{"compound": "amorphous SiO2 film surface with an areal OH density of 4.1/nm²", "system": "reaction [C6H5O]* + HfCl4 → Cl* + [C6H5O]HfCl3 at a full inhibitor layer of phenol (bound by phenol + OH* → C6H5O* + H2O; 4.1 per nm²), 1.45 nm² cell, gas at 10 Pa", "method": "transition-state theory on ωB97M-V//r2SCAN+rVV10", "remark": "not checked against measurements; one patch of a glass that a learned potential made; the slab has a lower form; with estimated vibrations", "log10 of the net rate per site in s⁻¹ at 150 °C, ignoring competing reactions": -19.2, "log10 of the net rate per site in s⁻¹ at 250 °C, ignoring competing reactions": -15.8, "log10 of the net rate per site in s⁻¹ at 350 °C, ignoring competing reactions": -13.4}
{"compound": "bare (111) face of copper", "system": "triisobutylaluminium adsorbed on a full inhibitor layer of aniline (bound by aniline → C6H6N* + ½ H2; 5.4 per nm²), 1.48 nm² cell", "method": "r2SCAN+rVV10", "closest Al···H contact, Al of the molecule to H of an inhibitor [Å]": 2.86, "elevation of the precursor's Al above the highest non-hydrogen atom of the undisturbed layer [Å]": 3.1, "total Bader charge of the adsorbed molecule [e]": 0.00}
{"compound": "amorphous HfO2 film surface with an areal OH density of 6.7/nm²", "system": "reaction C6H5FN* + H* → FC6H4NH2 at a full inhibitor layer of FC6H4NH2 (bound by FC6H4NH2 + OH* → C6H5NF* + H2O; 3.3 per nm²), 1.19 nm² cell", "method": "transition-state theory on rev-vdW-DF2//r2SCAN+rVV10", "remark": "r2SCAN+rVV10 missed its lab check on layers' densities and losses; one patch of a glass that a learned potential made; with estimated vibrations", "log10 of the net rate per site in s⁻¹ at 150 °C, ignoring competing reactions": 1.8, "log10 of the net rate per site in s⁻¹ at 250 °C, ignoring competing reactions": 4.1, "log10 of the net rate per site in s⁻¹ at 350 °C, ignoring competing reactions": 5.6, "log10 of the net rate per site in s⁻¹ at 450 °C, ignoring competing reactions": 6.7}
{"compound": "bare (100) face of TiN", "system": "reaction [C4H9S]* + WOCl4 → Cl* + [C4H9S]WOCl3* at a full inhibitor layer of butanethiol (bound by BuSH → C4H9S* + ½ H2; 5.6 per nm²), less one molecule per cell,, 1.78 nm² cell", "method": "r2SCAN+rVV10", "remark": "not checked against measurements; other bonds change too; the reference layer relaxed to a lower form", "energy of the adsorbed products relative to the separated reactants [eV]": -1.82, "reaction energy including product desorption, relative to the separated reactants [eV]": 0.51}
{"compound": "bare (0001) face of ruthenium", "system": "reaction [C8H17S]* + HfCl4 → Cl* + [C8H17S]HfCl3 at a full inhibitor layer of 1-octanethiol (bound by OctSH → C8H17S* + ½ H2; 5.7 per nm²), 1.57 nm² cell, gas at 10 Pa", "method": "transition-state theory on r2SCAN+rVV10", "remark": "not checked against measurements; from a constrained structure, not a true saddle; the top may be a constrained point on the way into the layer; with estimated vibrations", "activation energy for reaction out of the adsorbed state from the Arrhenius equation at 250 °C [eV]": 3.02, "log10 of the forward prefactor in s⁻¹ at 250 °C, with the adsorbed state as the initial state": 12.4, "log k (base 10, k in s⁻¹) for the surface reaction from the adsorbed state at 250 °C": -16.7, "log10 of the reaction probability at 250 °C": -31.5}
{"compound": "bare (110) face of tungsten", "system": "reaction [C4H9S]* + Mo(C6H6)2 → [C4H9S]Mo(C6H6)* + C6H6 at a full inhibitor layer of butanethiol (bound by BuSH → C4H9S* + ½ H2; 6.1 per nm²), less one molecule per cell,, 1.48 nm² cell", "method": "r2SCAN+rVV10", "remark": "the reference layer relaxed to a lower form", "transition-state Mo–S distance (reacting atoms) [Å]": 2.55, "shortest of the 6 reacting Mo–C distances at the transition state [Å]": 2.34, "longest reacting Mo–C distance at the TS (of 6) [Å]": 4.07}
{"compound": "amorphous Si3N4 with 4.3 F and 4.3 NH per nm²", "system": "reaction Ru(PhEt)(Et-chd) → Ru(PhEt)* + Et-chd (Ru(PhEt)(Et-chd) = (1-ethyl-1,4-cyclohexadiene)(ethylbenzene)ruthenium), 1.16 nm² cell, gas at 10 Pa", "method": "transition-state theory on rev-vdW-DF2//r2SCAN+rVV10", "remark": "this method missed its lab check on sticking probabilities; a higher saddle may lie on the way; a lower path may exist; an approximate top, which may be no true saddle; crowded by its periodic images; its edge-sharing tetrahedra may be unusually reactive; one patch of a glass that a learned potential made; the slab has a lower form", "activation energy for reaction out of the adsorbed state from the Arrhenius equation at 250 °C [eV]": 2.01, "log k (base 10, k in s⁻¹) for the surface reaction from the adsorbed state at 250 °C": -5.5}